First-principles data

MACE-MPA-0 (machine-learned potential) run on GaAlNP (R3m) finished: ΔE_f = -0.5 eV atom⁻¹
RPA@r²SCAN run on Cd2SnGeN4 (I-4) finished: ΔE_f = 0.0 eV atom⁻¹
rVV10 run on Sn3S2Se4 (Cm) finished: ΔE_f = -0.4 eV atom⁻¹
MACE-MPA-0 (machine-learned potential) run on La2Co4AsP3 (Amm2) finished: ΔE_f = -1.0 eV atom⁻¹
DFT-PBEsol run on Ag2CdSnS2Se2 (Fmm2) finished: ΔE_f = -0.3 eV atom⁻¹
AM05 run on Mg5Y3 (I4/mmm) (remark: doubtful: it includes the strain energy of another functional's geometry) finished: ΔE_f = -0.1 eV atom⁻¹
SOGGA run on GaAl2BN4 (I-4) finished: ΔE_f = -1.1 eV atom⁻¹
DFT (LDA) run on Sc6As2PSe3 (C2/m) finished: ΔE_f = -1.7 eV atom⁻¹
PBEsol+D3(BJ) run on AlGaSnI6 (R3) (remark: doubtful: it includes the strain energy of another functional's geometry) finished: ΔE_f = -0.8 eV atom⁻¹
r²SCAN+SOC run on YRuAl (P-6m2) finished: ΔE_f = -0.5 eV atom⁻¹
DFT-PBEsol run on Cd4SSe2Te (R3m) finished: ΔE_f = -0.5 eV atom⁻¹
DFT (r2SCAN) run on Mn2Ga2S5 (P-3m1) (remark: not the ground state; doubtful: it includes the strain energy of another functional's geometry) finished: ΔE_f = -0.9 eV atom⁻¹
DFT-PBEsol run on Li3Au4Zn (P4/mmm) finished: ΔE_f = -0.4 eV atom⁻¹
hybrid DFT (HSE06) run on ZnSnAsSb (R3m) (remark: doubtful: it includes the strain energy of another functional's geometry) finished: ΔE_f = -0.2 eV atom⁻¹
DFT (LDA) run on Sr3CaZn2 (P4/mmm) finished: ΔE_f = -0.1 eV atom⁻¹
DFT (LDA) run on SrLaAg2As2 (P-3m1) (remark: doubtful: it includes the strain energy of another functional's geometry) finished: ΔE_f = -0.8 eV atom⁻¹
WC run on Hf2Nb2VN5 (P3m1) (remark: doubtful: it includes the strain energy of another functional's geometry) finished: ΔE_f = -1.4 eV atom⁻¹
DFT-PBEsol run on VW3CN3 (Pmm2) finished: ΔE_f = -0.6 eV atom⁻¹
rVV10 run on Ag2Bi2O2SSe (P4mm) finished: ΔE_f = -0.7 eV atom⁻¹
MACE-MPA-0 (machine-learned potential) run on Pd2CuZn6 (P-62m) finished: ΔE_f = -0.3 eV atom⁻¹
DFT (LDA) run on VSn3 (I4/mmm) (remark: doubtful: it includes the strain energy of another functional's geometry) finished: ΔE_f = 0.4 eV atom⁻¹
vdW-DF-C09 run on CaCu2Se2 (P-3m1) finished: ΔE_f = -0.8 eV atom⁻¹
PET-OMat-S (machine-learned potential) run on HfZr5Ga3N3 (Cm) finished: ΔE_f = -1.2 eV atom⁻¹
hybrid DFT (HSE06) run on Rb2KTlCl4 (P2/m) finished: ΔE_f = -1.8 eV atom⁻¹
DFT (r2SCAN) run on W3Zn2CdIn6 (Fmmm) finished: ΔE_f = 0.4 eV atom⁻¹
DFT (r2SCAN) run on Mg2ZnCd3Se2Te4 (C2) finished: ΔE_f = -0.8 eV atom⁻¹
DFT-PBEsol run on Hf4Ni4AlGaSb2 (I-4) finished: ΔE_f = -0.7 eV atom⁻¹
DFT (LDA) run on MgZnPbSnS4 (P2/m) (remark: doubtful: it includes the strain energy of another functional's geometry) finished: ΔE_f = -0.8 eV atom⁻¹
vdW-DF-cx run on TaNi5 (P-62m) finished: ΔE_f = -0.2 eV atom⁻¹
MACE-MPA-0 (machine-learned potential) run on TaTiCN (Pmn21) finished: ΔE_f = -1.1 eV atom⁻¹
hybrid DFT (HSE06) run on PbGeP2 (I-42d) finished: ΔE_f = 0.1 eV atom⁻¹
rev-vdW-DF2 run on GeC (Ama2) finished: ΔE_f = 0.8 eV atom⁻¹